Computed values

Within PBEsol, hafnium replacing zirconium (HfZr) in NiAs-type zirconium monotelluride (1-in-18 replacement) is found to have an electronic DOS in a window of about ±0.4 eV centered on the Fermi energy of 0.427 states/eV per atom. Within PBEsol, ScYO3 (space group Cm) is found to have an average electron effective mass of 2.16 mₑ. The (11-20) facet of InAlAsSb (space group P3m1) (6.5 Å thick layer) was studied in PET-MAD-S 1.6 (machine-learned potential), where its surface energy per unit area equals 0.6 J m⁻². The (010) surface of SnSiO4 (space group Cmmm) (9.8 Å film) was studied in r2SCAN+rVV10, where its EA equals 5.7 eV. Within PBE+D3(BJ), a neutral tin vacancy (VSn) in a sheet of tin diselenide (supercell size: 36 atoms) is found to have a work function Φ of 6.0 eV. Within PBEsol, Hf3SnGe2Si2O16 (space group P1) is found to have a mean Hf–neighbor distance (4 nearest neighbors) of 1.926 Å. The (11-20) facet of InAlSb2 (space group P3m1) (6.7 Å thick layer) was studied in revPBE, where its E_vac − E_VBM equals 4.8 eV. The (10-10) facet of Hf2CN (space group P-3m1) (11.0 Å thick layer) was studied in PBE (remark: doubtful: it includes the strain energy of another functional's geometry), where its surface energy per unit area equals 2.5 J m⁻². Si6Ge2CSn3 (space group Cm) was studied in PBEsol, where its atomic volume equals 22 A^3/atom. Within PW91, B2 cobalt aluminide is found to have an electronic DOS in a window of about ±0.2 eV centered on the Fermi energy of 0.407 states/eV per atom. Within PBEsol, tellurium replacing chlorine (TeCl) in thallium(I) chloride (space group Fm-3m) (1-in-16 replacement) is found to have a total magnetization of the cell of 1 μB and a largest local magnetic moment (spin contribution) of 0.241 μB. The (110) facet of zincblende magnesium telluride (11.5 Å thick layer) was studied in LDA, where its E_vac − E_VBM equals 6.0 eV.